An O atom (bonded to 2 In and 1 Ga; 3.80 Å from the defect) at an O vacancy (charge 0; the missing O was bonded to 2 In and 2 Ga; nearest metals Ga at 1.3 Å, In at 1.9 Å, In at 2.2 Å, Ga at 2.6 Å and Ga at 3.6 Å) in In-Ga-O in the amorphous phase (In:Ga at. ratio 1:1) was studied in LAK on r2SCAN geometries (remark: such values missed their lab check; a learned potential made the glass), where its quadrupole coupling C_Q of ¹⁷O equals 3.13 MHz.
Within DFT (r2SCAN), an O atom (bonded to 4 In; 3.81 Å from the defect) at an O vacancy (charge +2; the missing O was bonded to 2 In and 1 Ga; nearest metals Ga at 2.6 Å, In at 2.6 Å, In at 2.8 Å, In at 3.2 Å and In at 3.4 Å) in In-Ga-O in the amorphous phase (In:Ga at. ratio 2:1) (remark: such values missed their lab check; a learned potential made the glass; includes a lasting rearrangement of the glass) is found to have a quadrupole coupling C_Q of ¹⁷O of -3.02 MHz and a field-gradient asymmetry η of 0.59.
Within HSE06 on r2SCAN geometries, an O atom (bonded to 3 In and 1 Ga; 2.27 Å from the defect) at an O vacancy (charge +2; the missing O was bonded to 2 In and 1 Ga; nearest metals In at 2.0 Å, Ga at 2.1 Å, In at 2.7 Å, Zn at 3.1 Å and Ga at 3.1 Å) in amorphous In-Ga-Zn oxide (In:Ga:Zn = 4:1:1) (remark: such values missed their lab check; a learned potential made the glass) is found to have a quadrupole coupling C_Q of ¹⁷O of 2.95 MHz.
Within HSE06 on r2SCAN geometries, an O atom (bonded to 1 Ga and 3 Zn; 3.19 Å from the defect) at an O vacancy holding one H (charge +1; as H on metal; the missing O was bonded to 2 In and 1 Ga; nearest metals In at 2.1 Å, In at 2.3 Å, Ga at 2.7 Å, Zn at 3.0 Å and Ga at 3.2 Å) in amorphous In-Ga-Zn-O (In:Ga:Zn = 2:1:3) (remark: such values missed their lab check; a learned potential made the glass; includes a lasting rearrangement of the glass) is found to have a quadrupole coupling C_Q of ¹⁷O of -3.25 MHz.
Within LAK on r2SCAN geometries, an O atom (bonded to 2 In and 2 Zn; 3.93 Å from the defect) at interstitial H (charge +1; as a hydroxyl; nearest metals Zn at 2.2 Å, In at 2.6 Å, In at 2.7 Å, In at 2.7 Å and In at 2.9 Å) in amorphous In-Zn oxide (In:Zn = 1:1) (remark: such values missed their lab check; a learned potential made the glass) is found to have a quadrupole coupling C_Q of ¹⁷O of 1.91 MHz.
An O atom (bonded to 1 In and 2 Ga; 3.84 Å from the defect) at two interstitial H from a split H2 (charge 0; as one H on metal and a hydroxyl; the metals nearest to either H are Zn at 1.9 Å, In at 1.9 Å, Ga at 2.4 Å, In at 2.5 Å and Zn at 3.2 Å) in amorphous InGaZnO4 of low density (4.75 g/cm³) was studied in DFT (r2SCAN) (remark: such values missed their lab check; a learned potential made the glass), where its quadrupole coupling C_Q of ¹⁷O equals 4.07 MHz and its field-gradient asymmetry η equals 0.34.
Within DFT (r2SCAN), an O atom (bonded to 3 In at 2.03 to 2.16 Å) in In-Zn-O in the amorphous phase (In:Zn at. ratio 5:1) (defect-free, quenched sample 5) (remark: such values missed their lab check; a learned potential made the glass) is found to have a quadrupole coupling C_Q of ¹⁷O of 4.42 MHz and a field-gradient asymmetry η of 0.46.
An O atom (bonded to 4 Zn; 3.98 Å from the defect) at interstitial H (charge -1; as a hydroxyl; nearest metals Ga at 2.3 Å, Zn at 2.3 Å, Zn at 2.6 Å, Zn at 2.7 Å and Zn at 2.8 Å) in amorphous In-Ga-Zn-O (In:Ga:Zn = 1:3:6) was studied in DFT (r2SCAN) (remark: such values missed their lab check; a learned potential made the glass; metals trap two of the electrons, and in HSE06 such forms are almost never as stable as charge +1), where its quadrupole coupling C_Q of ¹⁷O equals 1.53 MHz and its field-gradient asymmetry η equals 0.76.
Within DFT (r2SCAN), an O atom (bonded to 2 In and 1 Ga; 3.95 Å from the defect) at an O vacancy (charge +2; the missing O was bonded to 1 In and 2 Ga; nearest metals Ga at 1.9 Å, In at 2.0 Å, Ga at 2.2 Å, In at 2.9 Å and Ga at 3.6 Å) in amorphous In-Ga-Zn-O (In:Ga:Zn = 2:3:1) (remark: such values missed their lab check; a learned potential made the glass; includes a lasting rearrangement of the glass) is found to have a quadrupole coupling C_Q of ¹⁷O of 3.06 MHz and a field-gradient asymmetry η of 0.41.
An O atom (bonded to 1 In and 3 Zn; 3.76 Å from the defect) at an O vacancy (charge +2; the missing O was bonded to 1 In and 3 Zn; nearest metals Zn at 1.8 Å, Zn at 2.0 Å, In at 2.7 Å, Zn at 2.7 Å and In at 3.3 Å) in In-Zn-O in the amorphous phase (In:Zn at. ratio 2:1) was studied in DFT (r2SCAN) (remark: such values missed their lab check; a learned potential made the glass), where its quadrupole coupling C_Q of ¹⁷O equals 2.53 MHz and its field-gradient asymmetry η equals 0.74.
An O atom (neighbours Ga at 1.86 Å (which has 4 O), Ga at 1.86 Å (4 O), In at 2.19 Å (5 O); 3.72 Å from the defect) at an O vacancy (charge 0; the missing O was bonded to 1 In and 2 Ga; nearest metals Ga at 1.6 Å, In at 1.7 Å, Ga at 1.9 Å, Ga at 3.0 Å and Ga at 3.4 Å) in In-Ga-O in the amorphous phase (In:Ga at. ratio 1:2) was studied in DFT (r2SCAN) (remark: such values missed their lab check; a learned potential made the glass), where its quadrupole coupling C_Q of ¹⁷O equals 4.95 MHz and its field-gradient asymmetry η equals 0.58.
Within HSE06 on r2SCAN geometries, an O atom (bonded to 2 Ga and 1 Zn; 3.28 Å from the defect) (the lower in coupling of 2 such) at an O vacancy (charge +2; the missing O was bonded to 3 Ga and 1 Zn; nearest metals Ga at 1.9 Å, Ga at 2.3 Å, Zn at 2.5 Å, Ga at 2.8 Å and Ga at 3.0 Å) in Ga-Zn-O in the amorphous phase (Ga:Zn at. ratio 5:1) (remark: such values missed their lab check; a learned potential made the glass; includes a lasting rearrangement of the glass) is found to have a quadrupole coupling C_Q of ¹⁷O of 5.25 MHz.
An O atom (bonded to 2 In, 1 Ga and 1 Zn; 3.93 Å from the defect) at interstitial H (charge +1; as a hydroxyl; nearest metals In at 2.6 Å, In at 2.6 Å, Zn at 2.7 Å, In at 2.8 Å and In at 3.3 Å) in amorphous In-Ga-Zn-O (In:Ga:Zn = 10:1:1) was studied in DFT (r2SCAN) (remark: such values missed their lab check; a learned potential made the glass), where its quadrupole coupling C_Q of ¹⁷O equals -3.40 MHz and its field-gradient asymmetry η equals 0.11.
Within DFT (r2SCAN), an O atom (neighbours Ga at 1.89 Å (which has 4 O), Ga at 1.95 Å (5 O), Zn at 2.08 Å (4 O), Ga at 2.09 Å (4 O); 3.67 Å from the defect) at an O vacancy holding two H (charge 0; as two H on metals; the missing O was bonded to 2 Ga and 2 Zn; nearest metals Zn at 1.7 Å, Ga at 2.0 Å, Ga at 2.2 Å, Zn at 2.4 Å and Zn at 3.5 Å) in amorphous Ga-Zn oxide (Ga:Zn = 2:1) (remark: such values missed their lab check; a learned potential made the glass) is found to have a quadrupole coupling C_Q of ¹⁷O of 2.69 MHz and a field-gradient asymmetry η of 0.72.
An O atom (bonded to 4 Zn at 1.92 to 2.12 Å) in amorphous Ga-Zn oxide (Ga:Zn = 1:5) (defect-free, quenched sample 4) was studied in DFT (r2SCAN) (remark: such values missed their lab check; a learned potential made the glass), where its quadrupole coupling C_Q of ¹⁷O equals 1.54 MHz and its field-gradient asymmetry η equals 0.20.
An O atom (bonded to 1 Ga and 2 Zn; 2.86 Å from the defect) at an O vacancy holding one H (charge -1; as H on metal; the missing O was bonded to 1 In and 2 Ga; nearest metals Ga at 1.9 Å, Ga at 1.9 Å, Zn at 3.0 Å, Ga at 3.1 Å and Ga at 3.2 Å) in amorphous In-Ga-Zn-O (In:Ga:Zn = 1:2:1) was studied in DFT (r2SCAN) (remark: such values missed their lab check; a learned potential made the glass; it may ionize in a larger cell; metals trap two of the electrons, and in HSE06 such forms are almost never as stable as charge +1; includes a lasting rearrangement of the glass), where its quadrupole coupling C_Q of ¹⁷O equals 5.58 MHz and its field-gradient asymmetry η equals 0.43.
An O atom (bonded to 2 In and 1 Zn; to 2 In, 1 Ga and 1 Zn without the defect; 3.42 Å from the defect) at interstitial H (charge -1; as a hydroxyl; nearest metals In at 2.6 Å, In at 2.7 Å, Ga at 2.7 Å, In at 2.8 Å and In at 3.0 Å) in amorphous In-Ga-Zn-O (In:Ga:Zn = 2:1:2) was studied in LAK on r2SCAN geometries (remark: such values missed their lab check; a learned potential made the glass; it may ionize in a larger cell; metals trap two of the electrons, and in HSE06 such forms are almost never as stable as charge +1; includes a lasting rearrangement of the glass), where its quadrupole coupling C_Q of ¹⁷O equals 4.18 MHz.
Within DFT (r2SCAN), an O atom (bonded to 1 In, 1 Ga and 1 Zn; 2.87 Å from the defect) at interstitial H (charge -1; as H on metal; nearest metals Ga at 1.7 Å, Ga at 1.8 Å, Ga at 2.7 Å, Ga at 2.9 Å and Zn at 3.2 Å) in amorphous In-Ga-Zn oxide (In:Ga:Zn = 1:4:1) (remark: such values missed their lab check; a learned potential made the glass; usually not the lowest form at this charge) is found to have a quadrupole coupling C_Q of ¹⁷O of 5.08 MHz and a field-gradient asymmetry η of 0.80.
Within DFT (r2SCAN), an O atom (bonded to 1 Ga and 3 Zn; 3.79 Å from the defect) at an O vacancy (charge 0; the missing O was bonded to 1 Ga and 3 Zn; nearest metals Zn at 1.4 Å, Zn at 1.8 Å, Zn at 1.8 Å, Ga at 3.2 Å and Zn at 3.2 Å) in Ga-Zn-O in the amorphous phase (Ga:Zn at. ratio 1:2) (remark: such values missed their lab check; a learned potential made the glass; includes a lasting rearrangement of the glass) is found to have a quadrupole coupling C_Q of ¹⁷O of 3.40 MHz and a field-gradient asymmetry η of 0.57.
An O atom (bonded to 4 In; 3.11 Å from the defect) at an O vacancy with one H 2.8 Å away (charge -1; as H on metal; the missing O was bonded to 4 In; the metals nearest to the vacant site are In at 1.8 Å, In at 2.1 Å, In at 2.1 Å, In at 2.6 Å and In at 3.7 Å) in non-crystalline In₂O₃ was studied in HSE06 on r2SCAN geometries (remark: such values missed their lab check; a learned potential made the glass; it may ionize in a larger cell; metals trap two of the electrons, and in HSE06 such forms are almost never as stable as charge +1), where its quadrupole coupling C_Q of ¹⁷O equals -2.48 MHz.
Within DFT (r2SCAN), an O atom (bonded to 4 Zn; 3.91 Å from the defect) at interstitial H (charge -1; as H on metal; nearest metals Zn at 1.7 Å, In at 1.9 Å, Zn at 2.2 Å, Zn at 3.3 Å and In at 3.5 Å) in amorphous In-Ga-Zn-O (In:Ga:Zn = 5:1:6) (remark: such values missed their lab check; a learned potential made the glass; usually not the lowest form at this charge) is found to have a quadrupole coupling C_Q of ¹⁷O of 2.40 MHz and a field-gradient asymmetry η of 0.71.
An O atom (bonded to 3 Ga; 2.76 Å from the defect) at interstitial H (charge -1; as H on metal; nearest metals Ga at 1.6 Å, Ga at 1.9 Å, Ga at 2.9 Å, Ga at 3.0 Å and Ga at 3.4 Å) in non-crystalline Ga₂O₃ was studied in LAK on r2SCAN geometries (remark: such values missed their lab check; a learned potential made the glass; usually not the lowest form at this charge; includes a lasting rearrangement of the glass), where its quadrupole coupling C_Q of ¹⁷O equals 3.54 MHz.
Within DFT (r2SCAN), an O atom (neighbours Zn at 1.95 Å (which has 4 O), Zn at 2.04 Å (4 O), In at 2.13 Å (5 O), In at 2.39 Å (3 O); 3.52 Å from the defect) at an O vacancy holding one H (charge -1; as H on metal; the missing O was bonded to 2 In and 2 Zn; nearest metals Zn at 1.9 Å, In at 2.1 Å, Zn at 2.4 Å, In at 2.5 Å and Zn at 2.9 Å) in In-Zn-O in the amorphous phase (In:Zn at. ratio 1:2) (remark: such values missed their lab check; a learned potential made the glass; it may ionize in a larger cell; metals trap two of the electrons, and in HSE06 such forms are almost never as stable as charge +1; includes a lasting rearrangement of the glass) is found to have a quadrupole coupling C_Q of ¹⁷O of -3.03 MHz and a field-gradient asymmetry η of 0.37.
Within DFT (r2SCAN), an O atom (bonded to 1 Ga and 2 Zn; 3.31 Å from the defect) at interstitial H (charge +1; as a hydroxyl; nearest metals Ga at 2.3 Å, Zn at 2.4 Å, Zn at 2.4 Å, Ga at 2.7 Å and Zn at 2.7 Å) in amorphous In-Ga-Zn oxide (In:Ga:Zn = 1:3:2) (remark: such values missed their lab check; a learned potential made the glass) is found to have a quadrupole coupling C_Q of ¹⁷O of 4.09 MHz and a field-gradient asymmetry η of 0.63.
An O atom (bonded to 1 Ga and 3 Zn at 1.85 to 2.34 Å) in amorphous In-Ga-Zn-O (In:Ga:Zn = 1:1:2) (defect-free, quenched sample 7) was studied in HSE06 on r2SCAN geometries (remark: such values missed their lab check; a learned potential made the glass), where its quadrupole coupling C_Q of ¹⁷O equals 3.36 MHz.
An O atom (bonded to 1 In and 2 Ga; 1.81 Å from the defect) at an O vacancy holding two H (charge +2; as one H on metal and a hydroxyl; the missing O was bonded to 1 In and 2 Ga; nearest metals Ga at 1.8 Å, Ga at 1.9 Å, In at 2.3 Å, Ga at 3.1 Å and Ga at 3.3 Å) in amorphous In-Ga oxide (In:Ga = 1:5) was studied in DFT (r2SCAN) (remark: such values missed their lab check; a learned potential made the glass), where its quadrupole coupling C_Q of ¹⁷O equals -4.75 MHz and its field-gradient asymmetry η equals 0.48.
An O atom (bonded to 2 In, 1 Ga and 1 Zn; to 3 In without the defect; 3.93 Å from the defect) at an O vacancy (charge 0; the missing O was bonded to 3 In and 1 Zn; nearest metals In at 1.8 Å, Zn at 2.1 Å, In at 2.3 Å, In at 2.3 Å and Ga at 3.3 Å) in amorphous In-Ga-Zn-O (In:Ga:Zn = 2:1:1) was studied in HSE06 on r2SCAN geometries (remark: such values missed their lab check; a learned potential made the glass), where its quadrupole coupling C_Q of ¹⁷O equals 2.76 MHz.
An O atom (bonded to 3 In; 3.68 Å from the defect) at interstitial H (charge -1; as a hydroxyl; nearest metals Zn at 2.4 Å, In at 2.6 Å, Ga at 2.6 Å, In at 2.7 Å and In at 2.9 Å) in amorphous In-Ga-Zn-O (In:Ga:Zn = 3:1:1) was studied in HSE06 on r2SCAN geometries (remark: such values missed their lab check; a learned potential made the glass; metals trap two of the electrons, and in HSE06 such forms are almost never as stable as charge +1; includes a lasting rearrangement of the glass), where its quadrupole coupling C_Q of ¹⁷O equals 4.94 MHz.
Within LAK on r2SCAN geometries, an O atom (bonded to 3 Zn; to 4 Zn without the defect; 3.76 Å from the defect) at an O vacancy holding one H (charge +1; as H on metal; the missing O was bonded to 1 In and 3 Zn; nearest metals In at 2.0 Å, Zn at 2.1 Å, Zn at 2.3 Å, Zn at 3.1 Å and Zn at 3.2 Å) in In-Zn-O in the amorphous phase (In:Zn at. ratio 1:5) (remark: such values missed their lab check; a learned potential made the glass) is found to have a quadrupole coupling C_Q of ¹⁷O of 4.44 MHz.
Within HSE06 on r2SCAN geometries, an O atom (bonded to 3 Ga and 1 Zn at 1.83 to 2.20 Å) in Ga-Zn-O in the amorphous phase (Ga:Zn at. ratio 1:1) (defect-free, quenched sample 6) (remark: such values missed their lab check; a learned potential made the glass) is found to have a quadrupole coupling C_Q of ¹⁷O of -3.20 MHz.